HSE06 with r2SCAN's spin-orbit shift run on 2D heterostructure magnesium chloride/platinum diselenide finished: calculated bandgap of PtSe₂ = 1.74 eV, calculated bandgap of MgCl₂ = 7.44 eV
HSE06 with r2SCAN's spin-orbit shift run on 2D heterostructure germanium selenide/zirconium trisulfide (remark: unreliable, as it has next to no gap) finished: calculated bandgap of ZrS₃ = 2.01 eV, calculated bandgap of GeSe = 1.82 eV
HSE06 with r2SCAN's spin-orbit shift run on 2D heterostructure zirconium diselenide/Mo₀.₇₅W₀.₂₅S₂ finished: calculated bandgap of Mo₀.₇₅W₀.₂₅S₂ = 2.06 eV, calculated bandgap of ZrSe₂ = 1.08 eV
HSE06 with r2SCAN's spin-orbit shift run on 2D heterostructure platinum disulfide/molybdenum ditelluride finished: calculated bandgap of MoTe₂ = 1.37 eV, calculated bandgap of PtS₂ = 2.62 eV
HSE06 with r2SCAN's spin-orbit shift run on 2D heterostructure tin disulfide/indium monoselenide finished: calculated bandgap of InSe = 2.39 eV, calculated bandgap of SnS₂ = 2.46 eV
HSE06 with r2SCAN's spin-orbit shift run on 2D heterostructure PtSTe/molybdenum diselenide finished: calculated bandgap of MoSe₂ = 1.79 eV, calculated bandgap of PtSTe = 1.23 eV
HSE06 with r2SCAN's spin-orbit shift run on 2D heterostructure boron nitride/mercuric iodide finished: calculated bandgap of HgI₂ = 2.56 eV, calculated bandgap of BN = 5.65 eV
HSE06 with r2SCAN's spin-orbit shift run on 2D heterostructure Mo₀.₂₅W₀.₇₅Te₂/WSSe finished: calculated bandgap of WSSe = 1.90 eV, calculated bandgap of Mo₀.₂₅W₀.₇₅Te₂ = 1.22 eV